First-principles data

- ordered ZrSe0.75Te1.25, freestanding sheet: PBEsol (remark: doubtful) work function φ 4.91 eV
- Ag2Al9Cu4 (C2/m), under uniaxial strain of -0.75% in the [010] direction: N12 calculated band-gap energy 0.00 eV
- PdSeSi (Pca21): PET-MAD-S 1.6 (machine-learned potential) lowest optical-branch frequency at the BZ center (negative for an imaginary mode) 104.8 cm^-1
- Fe3Sn4 (C2/m), at p = 3 GPa: PBEsol N(E) within ~0.4 eV of EF 0.700 states/eV per atom, largest single-site spin moment (m_max) 2.029 Bohr magnetons
- CaNi2Sb2 (P4/nmm): HSE12s (remark: doubtful: it includes the strain energy of another functional's geometry) total energy with respect to the I4/mmm structure -3.64 meV atom⁻¹
- Na2S4TaV (P-62m): SCAN (remark: doubtful: it includes the strain energy of another functional's geometry) ΔHf -1.30 eV/atom
- NaNdO2 (R-3m), at p = 6 GPa: optPBE-vdW net spin moment 0.75 Bohr magnetons per atom
- TiCoCuNi (F-43m): PBEsol V/N 11.7 Å³ per atom
- ZnCd4Se5 (I-4): PET-OMAD-S (machine-learned potential) B0 54 GPa
- C3OTi4 (Cmmm): SevenNet-0 (machine-learned potential) V/N 10.1 Å³ per atom
- CsGeS3 (P-1): LDA hole effective mass (harmonic mean over directions) 1.973 m_0
- Li2InScSSe3 (P1): LDA electron band mass 0.80 m_0